Q: What does r2SCAN give for K2Na2Zn3CdBi2Sb2 (Cm)?
A: The calculated band gap is 0.00 eV.

Q: What does PBEsol give for Ti$_2$ZnSn (I4/mmm, #139)?
A: The energy of formation is -0.35 eV/atom.

Q: What does LDA give for Nb$_2$Pt$_2$S$_6$TeSe (Cm, #8) (remark: doubtful: it includes the strain energy of another functional's geometry)?
A: The energy of formation is -0.69 eV/atom.

Task: estimate the PBEsol result for the (11-20) surface of Ba2Rh2Zn (R-3m) (8.9 Å film).
Answer: surface energy 0.68 J/m2

Task: estimate the HISS result for a Mg$_4$AgCu(100) slab (I422, #97) (13.0 Å thick) (remark: doubtful: it includes the strain energy of another functional's geometry).
Answer: surface energy 1.00 J/m2

Task: estimate the r2SCAN result for nitrogen-site arsenic (AsN) in Hf$_6$InN (R$\bar{3}$, #148) (1/4 substitution).
Answer: lattice constant a 8.530 Å, lattice constant c 7.741 Å, mean distance from the doped site to its 6 nearest neighbours 2.522 Å and change in volume per atom 3.461 %

Q: What does r2SCAN+SOC give for YNiAl$_5$ (P4/mmm, #123)?
A: The density of states within about 0.4 eV of the Fermi level is 0.304 states/eV per atom.

Task: estimate the r2SCAN result for silicon-site thallium (TlSi) in beta-WSi$_2$ (1/18 substitution).
Answer: lattice constant a 4.649 Å, lattice constant c 6.628 Å, mean distance from the doped site to its 10 nearest neighbours 2.731 Å and change in volume per atom 3.273 %

Q: What does PBEsol give for RuRh$_2$Pd (R$\bar{3}$m, #166)?
A: The elastic constant C13 is 143.1 GPa, the elastic constant C33 is 513.0 GPa, the elastic constant C44 is 112.4 GPa, the Poisson's ratio (Hill average) is 0.278, the longitudinal speed of sound in a polycrystal is 6.131 km/s and the transverse speed of sound in a polycrystal is 3.402 km/s.

Task: estimate the PBEsol result for a neutral Sr vacancy (next to 4 F and 5 O) in Sr2FeO3F (I4mm) (28-atom cell).
Answer: net spin moment of the cell 2 μB and largest spin moment on one atom 3.413 μB

Q: What does PBEsol give for iridium-site iron (FeIr) in L12 TaIr$_3$ (Pm$\bar{3}$m, #221) (1/24 substitution)?
A: The substitution energy is 0.82 eV.

Task: estimate the HSE06 result for a neutral native oxygen interstitial ($\mathrm{O_{i}}$) in Ba$_2$SrV$_2$O$_8$ (R$\bar{3}$m, #166) (26-atom supercell).
Answer: largest shift of a host atom 0.173 Å

Q: What does HSE06 give for a Sc$_5$S$_6$(010) slab (C2/m, #12) (10.9 Å thick)?
A: The calculated band gap is 0.00 eV.

Task: estimate the HSE06 result for antimony-site gallium (GaSb) in Au$_2$Sb (P6$_3$/mmc, #194) (1/8 substitution).
Answer: density of states within about 0.4 eV of the Fermi level 0.317 states/eV per atom

Task: estimate the PET-OMat-S (machine-learned potential) result for a neutral Sr interstitial in SrPtNiGa2 (P4/nmm) (30-atom cell, from the pure elements).
Answer: defect formation energy 3.11 eV

Experiment gives FeSn2 (I4/mcm) an ordered moment of 1.6 μB (tetragonal, for Fe, neutron diffraction).
Q: What does vdW-DF2 give for FeSn2 (I4/mcm) (remark: not the ground state)?
A: The density of states within about 0.4 eV of the Fermi level is 0.574 states/eV per atom, the spin polarisation near the Fermi level is -23.69 % and the largest spin moment on one atom is 1.698 μB.

Experimentally, bulk SrO (NaCl type, Fm-3m) has a band gap of 6.0 eV (approximate).
Task: estimate the rMS-RPBEl result for a SrO(10$\bar{1}$1) slab (P6$_3$/mmc, #194) (11.9 Å thick).
Answer: calculated band gap 2.21 eV

Task: estimate the r2SCAN result for ScNi$_2$AsO$_6$ (R3, #146).
Answer: lattice constant a 5.035 Å and lattice constant c 13.70 Å

Task: estimate the PBEsol result for Zn substituting for Pd in CaMgPd2Si2 (P-3m1) (1 in 18).
Answer: substitution energy 1.16 eV

Task: estimate the MS1 result for a neutral iridium-on-tungsten antisite defect (IrW) in NbWIr$_2$ (Pmmm, #47) (supercell size: 32 atoms, reference: pure elements) (remark: doubtful: it includes the strain energy of another functional's geometry).
Answer: defect formation energy -0.10 eV

Q: What does r2SCAN give for an In$_2$SnSe(110) slab (I$\bar{4}$2d, #122) (9.0 Å thick)?
A: The ionization energy is 4.72 eV.

Task: estimate the vdW-DF-C09 result for a Ti$_4$IrAu(101) slab (P4/mmm, #123) (11.6 Å thick).
Answer: work function 2.91 eV

Task: estimate the PET-OMat-S (machine-learned potential) result for a TiTa$_2$NbC$_4$(100) slab (I$\bar{4}$m2, #119) (8.8 Å thick).
Answer: surface energy 1.25 J/m2

Q: What does EAM (force field) give for a Ti$_2$TaCo$_3$(001) slab (Imma, #74) (11.8 Å thick)?
A: The surface energy is 2.11 J/m2.